DFT results

HSE06+D3 predicts that MgAl₂Te₄ (R-3m) has a total magnetic moment per atom of 0.0 μ_B/atom.